Task: estimate the r²SCAN+rVV10 result for trigonal AgTi₂VSe₆ in P312 (element: Ag).
Answer: average Ag binding energy 0.01 eV per atom, (V_filled − V_empty)/V_empty for Ag insertion 12.4 %, E_hull of the fully Ag-depleted phase (that phase excluded from the hull) 13 meV atom⁻¹, average Ag binding energy 0.01 eV and E_hull after complete Ag extraction 13 meV atom⁻¹